First-principles data

## Heusler MgNi2In (Fm-3m)
PET-MAD-S 1.6 (machine-learned potential) results
average volume per atom: 14.3 Å3/atom